First-principles data

Formula  Symmetry  Method  Splitting of the top two valence bands [eV]
monoclinic CaCF  C2/m, no. 12  DFT (r2SCAN)  0.96
triclinic C14H15Cl2HgN3  P-1, no. 2  r2SCAN+rVV10  0.02
C28H32N6  P-1  r2SCAN+rVV10  0.07
orthorhombic NdAuO3  Pbcm, no. 57  DFT (r2SCAN)  0.00
trigonal KInBr3  P-3, no. 147  r2SCAN+rVV10  0.03
monoclinic Cs5H3At2  C2/m, no. 12  r2SCAN+rVV10  0.19
C6H9N3O5  P-1  r2SCAN+rVV10  0.08
monoclinic AcTiO3Cl  C2/m, no. 12  DFT (r2SCAN)  0.03
monoclinic CaAl2SiO6  Cc, no. 9  DFT (r2SCAN)  0.00
KLiCdH4  P63  DFT (r2SCAN)  0.00
monoclinic RbNaBeBr4  P21/m, no. 11  r2SCAN+rVV10  0.16
tetragonal Zr3Ni4Bi2Sb2  I-42m, no. 121  DFT (r2SCAN)  0.27